tetragonal silicon disulfide was studied in PBEsol, where its shear modulus (VRH average) equals 19.37 GPa, its Hill Young's modulus E_H equals 46.96 GPa, its elastic stiffness constant C11 equals 54.75 GPa, its elastic stiffness constant C12 equals -3.24 GPa, its elastic stiffness constant C13 equals 26.64 GPa and its elastic stiffness constant C33 equals 48.22 GPa.
BaSr2AlO (P4/mmm) was studied in MACE-MPA-0 (machine-learned potential), where its shear modulus (VRH average) equals 26.64 GPa, its Hill Young's modulus E_H equals 64.62 GPa, its highest zone-center phonon frequency of the computed cell equals 195.7 cm-1, its Poisson's ratio (Hill) equals 0.213, its polycrystalline P-wave velocity equals 4.275 km/s and its polycrystalline transverse sound velocity equals 2.581 km/s.
Within SevenNet-l3i5 (machine-learned potential), HfZrTi2Ni4Si4 (Cm) (remark: doubtful: it relaxed to a cell whose proportions differ from the given one's by over 8%) is found to have a shear modulus (VRH average) of 41.94 GPa, a Hill Young's modulus E_H of 115.9 GPa, a highest zone-center phonon frequency of the computed cell of 354.8 cm-1, a mixing energy relative to HfTiNi2Si2 and ZrTiNi2Si2 in the Amm2 structure of -0.607 meV/atom, a Poisson's ratio (Hill) of 0.382 and a polycrystalline P-wave velocity of 5.692 km/s.
TaNb3Se3S3 (Pm) was studied in PET-OMat-S (machine-learned potential), where its shear modulus (VRH average) equals 38.74 GPa, its Hill Young's modulus E_H equals 99.27 GPa, its highest zone-center phonon frequency of the computed cell equals 381.3 cm-1, its mixing energy relative to Nb4Se3S3 and Ta4Se3S3 in the Pm structure equals -5.270 meV/atom, its Poisson's ratio (Hill) equals 0.281 and its polycrystalline P-wave velocity equals 4.351 km/s.
Within PET-OMAD-S+D3(BJ) (machine-learned potential), In6TeS3Se2 (Cm) is found to have a shear modulus (VRH average) of 16.75 GPa, a Hill Young's modulus E_H of 43.08 GPa and a Poisson's ratio (Hill) of 0.286.
Within PET-MAD-S 1.6 (machine-learned potential), Cs2K2Mg4Sb3As (I4mm) is found to have a shear modulus (VRH average) of 13.69 GPa, a Hill Young's modulus E_H of 33.45 GPa, a highest zone-center phonon frequency of the computed cell of 291.9 cm-1, a mixing energy relative to CsKMg2Sb2 and CsKMg2As2 in the P4mm structure of 9.605 meV/atom, a Poisson's ratio (Hill) of 0.222 and a polycrystalline P-wave velocity of 3.226 km/s.
InGaPAs (P2221) was studied in PBEsol, where its shear modulus (VRH average) equals 36.50 GPa, its Hill Young's modulus E_H equals 92.83 GPa, its Poisson's ratio (Hill) equals 0.272, its empirical Vickers hardness estimate equals 5.511 GPa, its polycrystalline P-wave velocity equals 4.810 km/s and its polycrystalline transverse sound velocity equals 2.693 km/s.
Ti2Se3 (P2_1/m) was studied in PET-OMat-S (machine-learned potential), where its shear modulus (VRH average) equals 34.26 GPa, its Hill Young's modulus E_H equals 85.02 GPa, its Poisson's ratio (Hill) equals 0.241, its polycrystalline P-wave velocity equals 4.324 km/s, its polycrystalline transverse sound velocity equals 2.526 km/s and its Debye temperature from elastic wave velocities equals 304.4 K.
Within MACE-MPA-0 (machine-learned potential), VCrRu10 (P1) is found to have a shear modulus (VRH average) of 157.4 GPa, a Hill Young's modulus E_H of 403.8 GPa, a highest zone-center phonon frequency of the computed cell of 227.8 cm-1, a mixing energy relative to CrRu5 and VRu5 in the Cm structure of -5.102 meV/atom, a Poisson's ratio (Hill) of 0.283 and a polycrystalline P-wave velocity of 6.813 km/s.
Gd3CuO6 (P-1) was studied in r2SCAN, where its shear modulus (VRH average) equals 58.97 GPa, its Hill Young's modulus E_H equals 154.8 GPa, its largest atomic spin magnetic moment equals 6.913 μB, its Poisson's ratio (Hill) equals 0.313, its polycrystalline P-wave velocity equals 5.255 km/s and its polycrystalline transverse sound velocity equals 2.741 km/s.
diindium pentatelluride (Cmc2_1) was studied in PET-OMAD-S+D3(BJ) (machine-learned potential), where its shear modulus (VRH average) equals 14.85 GPa, its Hill Young's modulus E_H equals 38.41 GPa, its highest zone-center phonon frequency of the computed cell equals 200.5 cm-1 and its Poisson's ratio (Hill) equals 0.293.
Hf2Nb2TiC5 (R-3m) was studied in PET-OMAD-S (machine-learned potential), where its shear modulus (VRH average) equals 166.5 GPa, its Hill Young's modulus E_H equals 409.1 GPa, its elastic stiffness constant C11 equals 461.6 GPa, its elastic stiffness constant C12 equals 136.4 GPa, its elastic stiffness constant C13 equals 156.9 GPa and its elastic stiffness constant C33 equals 437.7 GPa.
Y2Sc3GaN6 (C2/m) was studied in PET-MAD-S 1.6 (machine-learned potential), where its shear modulus (VRH average) equals 125.1 GPa, its Hill Young's modulus E_H equals 300.3 GPa and its Poisson's ratio (Hill) equals 0.200.
Within MACE-MPA-0+D3(BJ) (machine-learned potential), Mg2Zn3O5 (C2) is found to have a shear modulus (VRH average) of 41.95 GPa, a Hill Young's modulus E_H of 113.8 GPa, a Poisson's ratio (Hill) of 0.357, a polycrystalline P-wave velocity of 6.478 km/s, a polycrystalline transverse sound velocity of 3.057 km/s and a Debye temperature from elastic wave velocities of 447.2 K.
Hf3Zn2In (P4/mmm) was studied in MACE-MPA-0 (machine-learned potential), where its shear modulus (VRH average) equals 45.71 GPa, its Hill Young's modulus E_H equals 119.5 GPa, its elastic stiffness constant C11 equals 152.1 GPa, its elastic stiffness constant C12 equals 64.23 GPa, its elastic stiffness constant C13 equals 92.32 GPa and its elastic stiffness constant C33 equals 130.0 GPa.
strontium zinc oxide (Pna2_1) was studied in PBEsol, where its shear modulus (VRH average) equals 18.39 GPa, its Hill Young's modulus E_H equals 51.61 GPa, its Poisson's ratio (Hill) equals 0.403, its polycrystalline P-wave velocity equals 4.785 km/s and its polycrystalline transverse sound velocity equals 1.925 km/s.
HfZr2Ni4Ge2Si2 (Immm) was studied in PET-OMat-S (machine-learned potential), where its shear modulus (VRH average) equals 88.24 GPa, its Hill Young's modulus E_H equals 223.1 GPa, its highest zone-center phonon frequency of the computed cell equals 393.9 cm-1, its mixing energy relative to Zr3Ni4Ge2Si2 and Hf3Ni4Ge2Si2 in the Immm structure equals 13.27 meV/atom, its Poisson's ratio (Hill) equals 0.264 and its polycrystalline P-wave velocity equals 5.793 km/s.
Na2AgI2Cl (Immm) was studied in r2SCAN, where its shear modulus (VRH average) equals 10.28 GPa, its Hill Young's modulus E_H equals 26.82 GPa, its mixing energy relative to Na2AgCl3 and Na2AgI3 in the Immm structure equals 7.045 meV/atom, its Poisson's ratio (Hill) equals 0.304, its polycrystalline P-wave velocity equals 2.933 km/s and its polycrystalline transverse sound velocity equals 1.556 km/s.
Within PET-MAD-S 1.6 (machine-learned potential), Zr5AgSn3 (P6_3/mcm) is found to have a shear modulus (VRH average) of 55.63 GPa, a Hill Young's modulus E_H of 140.6 GPa, an elastic stiffness constant C11 of 193.0 GPa, an elastic stiffness constant C12 of 71.91 GPa, an elastic stiffness constant C13 of 48.79 GPa and an elastic stiffness constant C33 of 171.1 GPa.
La5AgZn4 (P4/mmm) was studied in PET-OMat-S (machine-learned potential), where its shear modulus (VRH average) equals 19.16 GPa, its Hill Young's modulus E_H equals 50.22 GPa, its elastic stiffness constant C11 equals 59.16 GPa, its elastic stiffness constant C12 equals 38.53 GPa, its elastic stiffness constant C13 equals 37.52 GPa and its elastic stiffness constant C33 equals 53.35 GPa.
HfAuN (R-3m) was studied in SevenNet-l3i5 (machine-learned potential), where its shear modulus (VRH average) equals 35.25 GPa, its Hill Young's modulus E_H equals 97.51 GPa, its elastic stiffness constant C11 equals 188.6 GPa, its elastic stiffness constant C12 equals 133.7 GPa, its elastic stiffness constant C13 equals 109.2 GPa and its elastic stiffness constant C33 equals 176.3 GPa.
Within PBEsol, GaGeO3 (P-31m) is found to have a shear modulus (VRH average) of 57.29 GPa, a Hill Young's modulus E_H of 149.3 GPa, an elastic stiffness constant C11 of 263.8 GPa and an elastic stiffness constant C12 of 93.40 GPa.
orthorhombic platinum silicide (Pnma) was studied in PET-OMat-S (machine-learned potential), where its shear modulus (VRH average) equals 61.25 GPa, its Hill Young's modulus E_H equals 164.7 GPa, its Poisson's ratio (Hill) equals 0.344, its polycrystalline P-wave velocity equals 4.619 km/s, its polycrystalline transverse sound velocity equals 2.250 km/s and its Debye temperature from elastic wave velocities equals 303.1 K.
IrRhGa8Al2 (I422) was studied in PET-OMat-S (machine-learned potential), where its shear modulus (VRH average) equals 45.30 GPa, its Hill Young's modulus E_H equals 117.1 GPa, its highest zone-center phonon frequency of the computed cell equals 416.1 cm-1, its mixing energy relative to IrGa4Al and RhGa4Al in the I4/mcm structure equals 0.257 meV/atom, its Poisson's ratio (Hill) equals 0.292 and its polycrystalline P-wave velocity equals 4.570 km/s.
LaIr2Ga2 (P4/nmm) was studied in PET-OMAD-S (machine-learned potential), where its shear modulus (VRH average) equals 22.01 GPa, its Hill Young's modulus E_H equals 62.68 GPa, its elastic stiffness constant C11 equals 174.2 GPa, its elastic stiffness constant C12 equals 110.5 GPa, its elastic stiffness constant C13 equals 118.0 GPa and its elastic stiffness constant C33 equals 196.3 GPa.
Within MACE-MPA-0 (machine-learned potential), Ta2Ru3Rh3 (Pm) is found to have a shear modulus (VRH average) of 122.3 GPa, a Hill Young's modulus E_H of 323.2 GPa, a highest zone-center phonon frequency of the computed cell of 231.7 cm-1, a mixing energy relative to TaRh3 and TaRu3 in the P63/mmc structure of -6.517 meV/atom, a Poisson's ratio (Hill) of 0.321 and a polycrystalline P-wave velocity of 5.836 km/s.
half-Heusler NbCoGe was studied in SevenNet-0 (machine-learned potential), where its shear modulus (VRH average) equals 30.61 GPa, its Hill Young's modulus E_H equals 86.14 GPa, its elastic stiffness constant C11 equals 200.7 GPa, its elastic stiffness constant C12 equals 131.8 GPa, its elastic stiffness constant C44 equals 28.29 GPa and its Poisson's ratio (Hill) equals 0.407.
Mg6S4TeSe (P1) was studied in PET-MAD-S 1.6 (machine-learned potential), where its shear modulus (VRH average) equals 19.17 GPa, its Hill Young's modulus E_H equals 51.16 GPa, its highest zone-center phonon frequency of the computed cell equals 352.9 cm-1, its mixing energy relative to Mg3S2Se and Mg3S2Te in the Cm structure equals 0.599 meV/atom, its Poisson's ratio (Hill) equals 0.334 and its polycrystalline P-wave velocity equals 5.371 km/s.
Ti2Pt2CoCu3 (Pm) was studied in EAM (force field), where its shear modulus (VRH average) equals 36.73 GPa, its Hill Young's modulus E_H equals 101.9 GPa, its highest zone-center phonon frequency of the computed cell equals 294.0 cm-1, its mixing energy relative to TiPtCu2 and TiPtCo2 in the P21/m structure equals -3.019 meV/atom, its Poisson's ratio (Hill) equals 0.387 and its polycrystalline P-wave velocity equals 4.193 km/s.
Within PET-OMAD-S (machine-learned potential), Sn3Si2 (Imma) is found to have a shear modulus (VRH average) of 21.32 GPa, a Hill Young's modulus E_H of 56.48 GPa, a Poisson's ratio (Hill) of 0.325, an empirical Vickers hardness estimate of 3.219 GPa, a polycrystalline P-wave velocity of 4.108 km/s and a polycrystalline transverse sound velocity of 2.093 km/s.
Sn2Si7C (R3m) was studied in PET-OMAD-S (machine-learned potential), where its shear modulus (VRH average) equals 41.63 GPa, its Hill Young's modulus E_H equals 107.2 GPa, its elastic stiffness constant C11 equals 145.9 GPa, its elastic stiffness constant C12 equals 52.25 GPa, its elastic stiffness constant C13 equals 46.93 GPa and its elastic stiffness constant C33 equals 172.0 GPa.
Fr2NaLi3P2 (Pm) was studied in PET-MAD-S 1.6 (machine-learned potential), where its shear modulus (VRH average) equals 10.52 GPa, its Hill Young's modulus E_H equals 27.05 GPa, its highest zone-center phonon frequency of the computed cell equals 421.0 cm-1, its mixing energy relative to FrNa2P and FrLi2P in the Pmmn structure equals 26.45 meV/atom, its Poisson's ratio (Hill) equals 0.286 and its polycrystalline P-wave velocity equals 2.888 km/s.